DFT results

When orthorhombic ordered In0.25Ga0.75Sb0.5As0.5 [Amm2, no. 38] is calculated with WC (remark: doubtful: it includes the strain energy of another functional's geometry), the InGa3Sb4–InGa3As4 mixing energy (Amm2 endmembers as reference) is 27.60 meV per atom.

We ran PBEsol on tetragonal CoNi3Ta8 [P422, no. 89] (remark: doubtful: it includes the strain energy of another functional's geometry) and found that its enthalpy of formation is -0.3 eV atom⁻¹.

When a 2D sheet of rhombohedral SSb2Te2 [R3m, no. 160] (1L) is calculated with PBE+D3(BJ), the cleaving energy is 0.5 J/m^2.

When In4Al2PAs5 [Cm] is calculated with PBE, the mean atomic volume is 27 Å^3/atom.

When hexagonal SmTe [P6_3/mmc, no. 194] is calculated with MACE-MPA-0 (machine-learned potential) (remark: doubtful: it relaxed to a cell whose proportions differ from the given one's by over 8%), the mean atomic volume is 32 Å^3/atom.

When monoclinic O3ScY [Cm, no. 8] is calculated with HSE06, the computed E_gap is 5.5 eV. Experimentally, O3ScY (amorphous) has a band gap of 6.0 eV (film).

When neutral Ge on the Te site (GeTe) in a sheet of ordered GeS0.5Se0.25Te0.25 (pure-element reservoirs, 32-atom supercell) is calculated with r2SCAN+rVV10 (remark: doubtful: it includes the strain energy of another functional's geometry), the defect formation enthalpy ΔH_f is 2.0 eV.

We ran PBE on neutral Mn on the Ni site (MnNi) in half-Heusler MnNiSb (24-atom supercell) (remark: doubtful) and found that its mean outward relaxation of the nearest neighbours around the defect is 0.011 Å and its largest atomic shift in the host crystal is 0.029 Å.

When a (1 1 0)-oriented cubic Ga2LiRu surface [Fm-3m, no. 225] (4.3 Å thick layer) is calculated with optB88-vdW, the WF is 4.0 eV.

We ran PBEsol on KRbMn2F6 [Fm-3m] (remark: not the ground state) and found that its mean atomic volume is 15 Å^3/atom.

We ran PBEsol on a (10-10)-oriented hexagonal AgGeSc surface [P-62m, no. 189] (3.9 Å thick layer) and found that its E_surf is 1.5 J/m^2.

We ran PBE on Al substituting for Si in GeSi2O6 [C2] (12.5% Al) and found that its cell length a is 8.850 Å, its lattice parameter b is 5.058 Å, its lattice parameter c is 5.604 Å, its mean distance between the dopant and its 4 nearest neighbours is 1.760 Å and its lattice volume change on a per-atom basis is 2.059 %.